DFT results

compound & symmetry & case & functional & remark & result \\
\hline
clean GaAs(001) beta2(2x4) & - & neutral Sn atom on Ga's site, 2.55 nm² supercell & HSE06-D3(BJ)//r2SCAN+rVV10 & r2SCAN+rVV10 missed its lab check; the reference has a trapped carrier, so it depends on that one's depth & segregation energy from layer 6 to a fourfold site in layer 2, negative if favored -0.46 eV; E$_{seg}$ (layer 6 → layer 2, threefold site), negative if favorable -0.87 eV; fourth-layer segregation energy, referenced to the sixth layer, negative if favourable -0.35 eV \\
amorphous form of Ga$_2$O$_3$ & - & O atom (neighbours Ga at 1.86 Å (which has 4 O), Ga at 1.86 Å (4 O), Ga at 1.93 Å (4 O)), pristine, quenched model 6, 1 eV broadening, energies calibrated against the measured ZnO peak & LAK with a full core hole on r2SCAN geometries & such values missed their lab check; a learned potential made the glass & rising-edge energy at 0.25 Mb in the O K-edge absorption spectrum 533.40 eV; intensity-weighted mean energy of the O K-edge absorption (528–548 eV) 538.75 eV; O K-edge XAS peak position (1st of 2 peaks) 534.8 eV; photon energy of O K-edge absorption peak 2 of 2 537.9 eV \\
acac adsorbed on Al/Ru-terminated RuAl(110) & - & acac: acetylacetonate & r2SCAN+rVV10//rev-vdW-DF2 & the same calculation in rev-vdW-DF2 missed its lab check; the slab's lower magnetic state isn't used & formation energy relative to CH$_4$(g), H$_2$O(g) and H$_2$(g) 3.85 eV \\
GaN & - & (N$_\text{i}$–Sn$_\text{Ga}$) defect complex, charge 0, C1 but nearly Cs symmetry, local vibrational mode: the 3rd highest of 4, in a phonon gap & DFT (r2SCAN) & its lab check passed, but had no case like this & harmonic frequency ω 510 cm-1; ν̃_harm (¹⁴N → ¹⁵N at the defect's N) 504 cm-1; vibrational frequency in the harmonic approximation with an N at 1.57 Å from the defect's N labeled as ¹⁵N rather than ¹⁴N 504 cm-1 \\
(110)-oriented silicon with hydrogen surface termination outside the reaction site & - & band of the Si-H stretch of SiH bonded to three Si (2 modes per cell) at the reacting site before the step Br* + H* → HBr(g) (at two bonded surface atoms (Ge-Br and Ge-H)), 1.3 nm² surface cell & r2SCAN+rVV10 & - & ⟨d⟩ of the stretching bonds 1.489 Å; bond-parallel Cartesian force constant k$_∥$ between the two bonded atoms 16.3 eV/Å² \\
orthorhombic MgZnO$_2$ & #26 & Cr$_\text{Mg}$ defect, ordered alloy & DFT (r2SCAN) & - & unpaired-spin count for q = +3 1; unpaired-spin count for q = +2 2; unpaired-spin count for q = +1 3; unpaired-spin count for q = 0 4; local magnetic moment on the Cr atom in charge state +3, within its PAW sphere 1.03 Bohr magnetons; local magnetic moment on the Cr atom in charge state +2, within its PAW sphere 1.78 Bohr magnetons \\
clean Ge(001)-2×1 & - & reaction H2O(g) → OH* + H* (dissociative adsorption; OH goes to the Ge atom and H to the Sn atom) at the two atoms of one dimer (bare Ge and bare Sn), 2.56 nm² cell & rev-vdW-DF2//r2SCAN+rVV10 & r2SCAN+rVV10 missed its lab check on barriers & activation energy with respect to the adsorbed reactant 1.21 eV; saddle-point energy relative to the separated reactants 0.70 eV; activation energy for the back reaction 1.22 eV \\
hydroxylated rutile SnO$_2$(110) with 4.7 terminal and 4.7 bridging OH per nm² & - & surface O atom (bonded to H and Sn, and to Ga of the adsorbate; donating an H bond to O; 0.1 Å above the adsorbate-free surface's top heavy atom) beside the adsorbed product of the step O-H* + GaMe3 → O-GaMe2* + CH4, at a coverage of 0.78/nm² & r2SCAN on r2SCAN+rVV10 geometries & the product may have lower forms & initial-state Bader charge of O (no core hole) -1.28 e; Bader charge on O in the core-hole state, including the charge of the hole -0.81 e \\
clean Ge(001)-(2×1) & - & reaction InCl3(g) → InCl2* + Cl* (dissociative adsorption; the two halves go to neighbouring atoms of two dimers in one row) at whichever two nearby dimer atoms give the lowest path (bare Ge and bare Ge), 2.56 nm² supercell & RPBE//r2SCAN+rVV10 & r2SCAN+rVV10 missed its lab check on barriers; a lower path may exist; a state with two lone dangling bonds may have a lower, spin-polarized form; the saddle may be that of another motion & activation energy with respect to the adsorbed reactant 0.40 eV; saddle-point energy relative to the separated reactants -1.20 eV \\
hydroxylated α-Al$_2$O$_3$(0001) termination with 15.3 μ-OH/nm² & - & O atom (in C4H10AlO3; bonded to O and C; accepting an H bond from O) of the adsorbed product of the step O-AlEt2* + O3 → O-AlEt(CH2CH2-OOOH)* (earlier: AlEt3 monomer binds at O-H and loses Et as C2H6), at a coverage of 0.73/nm² & r2SCAN ΔSCF on r2SCAN+rVV10 geometries & not checked against measurements; the product may have lower forms; less sure, as electrons probably drifted into a level that the hole pulls down & O 1s BE shift (reference: O attached to O in O$_3$ vapor) -3.78 eV; screening contribution to the O 1s binding energy shift vs. O bonded to O in gaseous O$_3$ -1.96 eV \\
O_i in the interfacial region of SiO$_2$ on Si(110) & - & depth 1.2 Å into Si measured from interface 2, 2 Si neighbours bonded at charge 0, 2 Si at charge -2, Fermi energy at the Si VBM, O$_2$-molecule reference & DFT (r2SCAN) & one site in one model; not checked against measurements & formation energy for a defect charge of 0 -3.63 eV \\
gas-phase ligand exchange AlH(CH$_3$)$_2$ + CH$_3$CH(CH$_3$)OH → AlH(CH$_3$CH(CH$_3$)O)(CH$_3$) + CH$_4$ & - & - & PW6B95-D3(BJ)//ωB97X-D3(BJ) & - & reaction enthalpy ΔH$_r$ (298 K) -148.2 kJ mol⁻¹ \\
α-cristobalite SiO$_2$(101) slab bearing 4.9 single silanols (≡Si-OH) per square nanometer of surface & - & band of the bend of OH bonded to Si and Zr (one mode per cell) at the reacting site after the step Zr-O-H* + HfCl4 → Zr-O-HfCl3* + HCl (earlier: ZrCl4 binds at O-H and loses Cl as HCl, then H2O replaces the grafted group's Cl with OH, releasing HCl (three times)), 1.6 nm² surface cell & rev-vdW-DF2 & not checked against measurements; the product may have lower forms & infrared intensity per cell for polarization perpendicular to the surface 120 km/mol \\
amorphous In-Ga-Zn oxide (In:Ga:Zn = 1:2:1) & - & O atom (bonded to 2 In, 1 Ga and 1 Zn; 3.61 Å from the defect) at an O vacancy (charge +2; the missing O was bonded to 1 In, 1 Ga and 1 Zn; nearest metals Zn at 2.4 Å, Ga at 2.8 Å, In at 2.9 Å, Ga at 3.1 Å and Ga at 3.2 Å) & HSE06 on r2SCAN geometries & such values missed their lab check; a learned potential made the glass & ¹⁷O quadrupole coupling constant (C_Q) 5.84 MHz \\
hydroxylated monoclinic ZrO2(001), with 7.5 bridging OH per nm² & - & band of the Si-O stretch of O bonded to Si and two Zr (mixed with the skeletal bend at Si bonded to three C and O; one mode per cell) at the reacting site after the step O-H* + SiMe3(NMe2) → O-SiMe3* + HNMe2, 1.1 nm² cell & DFT (PBEsol) & the product may have lower forms & ⟨d⟩ of the stretching bonds 1.680 Å \\
a-GaZnO (Ga:Zn = 2:1) & - & Zn atom (bonded to 4 O; 3.45 Å from the defect) at interstitial H (charge +1; as a hydroxyl; nearest metals Ga at 2.3 Å, Zn at 2.5 Å, Zn at 2.5 Å, Ga at 2.9 Å and Ga at 3.1 Å) & DFT (r2SCAN) & not checked against measurements; a learned potential made the glass; without the cell's charged background, about 0.2 eV higher per unit of positive charge; with the core hole its sign may differ & Zn 1s BE shift (initial state only) vs. mean Zn BE of the defect-free film -0.35 eV; initial-state Zn 1s core-level binding energy shift relative to the same atom in the defect-free structure 0.07 eV \\